DFT results

Within r2SCAN, Pt6PdTa in P4/mmm is found to have a colour parameter L* of 85, a CIE 1976 a* coordinate of 0.00, a CIELAB yellow-blue coordinate b* of 1 and a CIELAB chroma C* of 1.

Ga2Cu2Ca in P4/nmm was studied in r2SCAN, where its spectral width of the hyperbolic regime equals 0.00 eV and its average interband ε₂ between 800 and 2500 nm equals 36.